Simulation summary

Y2WMoSi2C [Cm], uniaxial strain ∥ [001]: +1% by GGA-PBEsol → density of states within about 0.2 eV of the Fermi level 0.264 states/eV per atom, energy relative to the unstrained cell 0.828 meV/atom, uniaxial stress, positive in tension 1.550 GPa